DFT results

According to r²SCAN, CaScGaSiO6 (P21/c) has a volume of 11.9 Å³/atom.
According to r²SCAN+rVV10, Zn₄Ni₃Ta₃K₆As₁₀ (P4̄m2, tetragonal) has a mass per unit volume of 5.63 g/cm3, a formation energy with respect to competing phases of 47 meV/atom, an energy of cohesion of 3.70 eV atom⁻¹ and a N(E_F) of 0.18 per eV per atom.
At the r²SCAN+rVV10 level, Ba₂CsPCl₂ (P6₃/mmc, hexagonal) shows a mass per unit volume of 3.85 g/cm3, a formation energy with respect to competing phases of 19 meV/atom and an energy of cohesion of 3.99 eV atom⁻¹.
According to r²SCAN+rVV10, K2Sn2O3 (I213) has a net spin moment of 0.00 Bohr magnetons per atom.
At the r²SCAN+rVV10 level, the (120) surface of Ca2SnS4 (Pnma) (remark: perhaps lowered by a distortion) shows a surface energy per unit area of 0.64 J/m^2.
According to r²SCAN+rVV10, a (0001) slab of Ti₅NaO₄ (P3̄m1, trigonal) has a surface energy per unit area of 1.24 J/m^2.
At the r²SCAN level, a (112̄6) slab of RuW₃Hf₂ (R3̄m, rhombohedral) shows a workfunction of 3.95 eV.
At the r²SCAN level, a (100) slab of Sn₁₃Ru₄Sr₃ (Pm3̄n, cubic) shows a surface energy per unit area of 0.83 J/m^2.
At the r²SCAN level, a (100) slab of BiBO₃ (bismuth orthoborate) (P2₁/c, monoclinic) shows a surface energy per unit area of 0.24 J/m^2.
According to B3LYP, a neutral missing O atom in V₂ScSr₂TlO₁₀ (P1̄, triclinic) (O-rich conditions) has an E_f of 1.70 eV.
At the r²SCAN+rVV10 level, a (100) slab of TiTl₄O₄ (I4̄, tetragonal) shows a surface energy per unit area of 0.30 J/m^2.
According to r²SCAN+rVV10, 2H-tantalum(IV) selenide has a ΔH_f of -0.94 eV atom⁻¹.
According to r²SCAN, Mg₁₂GeAs₃N₄ (Im3̄m, cubic) has a ΔH_f of -0.79 eV atom⁻¹.
At the HSE level, ordered BeGeAs₁.₅P₀.₅ (C2, monoclinic) shows a calculated bandgap of 1.33 eV.
According to r²SCAN, ordered Hf₀.₈Ti₀.₂C (I4/m, tetragonal) has a modulus of rigidity of 190 GPa and a Young's modulus of 453 GPa.
At the r²SCAN level, TiCa₃O₅ (P4/mmm, tetragonal) shows a modulus of rigidity of 83 GPa and a Young's modulus of 209 GPa.
According to HSE, TiCu₂PbS₄ (P3₁21, trigonal) has a ΔH_f of -0.78 eV atom⁻¹.
According to r²SCAN, RhSn4 (I41/acd) has a ΔH_f of -0.20 eV atom⁻¹.
According to HSE, TaHf₂O₅N (P2₁/c, monoclinic) has a calculated bandgap of 3.58 eV.
According to r²SCAN, Re₂BiO₆ (C2/c, monoclinic) has a calculated bandgap of 0.00 eV.
According to DD-r²SCANH, Al₂MgCaLi₂N₄ (Pc, monoclinic) has a calculated bandgap of 5.12 eV.
At the r²SCAN level, a (111) slab of MoYN₂ (Pnma, orthorhombic) shows a workfunction of 3.44 eV.
According to r²SCAN, Sn₂ZnPd₃La₆ (Amm2, orthorhombic) has a volume of 28.5 Å³/atom.
At the r²SCAN+rVV10 level, a (010) slab of Ta₄Ba₄Rb₅O₁₆ (Cmmm, orthorhombic) shows a workfunction of 2.42 eV.
At the r²SCAN level, a neutral missing Fe atom in δ-Al₃FeSi₂ (Pbcn, orthorhombic) (Fe-rich conditions) shows an E_f of 2.81 eV.
At the r²SCAN+rVV10 level, PdTe₅ (P2/m, monoclinic) shows an elongation of the equilibrium crystal shape of 1.07, a Wulff shape flatness of 1.2, a Wulff area fraction of the main facet family of 33 %, a Wulff-averaged surface energy of 0.35 J/m^2, an E_form (5 nm NP) of -0.063 eV atom⁻¹ and an equilibrium morphology sphericity of 0.90.
At the r²SCAN level, Ti₃Y₂O₉ (Pnma, orthorhombic) shows a mass per unit volume of 4.71 g/cm3, a formation energy with respect to competing phases of 52 meV/atom and an energy of cohesion of 6.95 eV atom⁻¹.
According to r²SCAN, PbPa2O6 (P-31m) has a volume of 17.2 Å³/atom.
According to r²SCAN+rVV10, HfMgSe₃ (Fddd, orthorhombic) has a ΔH_f of -1.48 eV atom⁻¹.
According to r²SCAN, ScGe (P-62m) has a volume of 21.1 Å³/atom.
According to r²SCAN, Nb₇LaO₁₉ (P321, trigonal) has a ΔH_f of -3.01 eV atom⁻¹.
At the r²SCAN+U+rVV10 level, Fe9O10 (P-1) shows a ΔH_f of -1.48 eV atom⁻¹.